Calculated properties

crystal; space group; case; method; remark; result
IrAg2CuAl4; P3m1; nickel substitutional on iridium, substitution level 1/4; r²SCAN+rVV10; -; near-Fermi-level density of states (DOS, window half-width ≈ 0.4 eV) 0.220 states/eV per atom
CaCuAl; P31m; -; DFT-HSE06; -; near-Fermi-level density of states (DOS, window half-width ≈ 0.4 eV) 0.387 states/eV per atom
W2MoAl; P4_2/mmc; cadmium substitutional on aluminum, substitution level 1/8; DFT-r2SCAN; -; near-Fermi-level density of states (DOS, window half-width ≈ 0.4 eV) 0.375 states/eV per atom
CrPt2Ni; P4/mmm; tungsten substitutional on chromium, doped with 12.5% tungsten; HISS; doubtful: the cell isn't fully relaxed; "near-Fermi-level density of states (DOS, window half-width ≈ 0.4 eV) 0.358 states/eV per atom; spin polarization P close to the Fermi level 34.20 %; total magnetic moment per cell 32.9 Bohr magnetons; highest spin magnetic moment among all atomic sites 3.690 Bohr magnetons"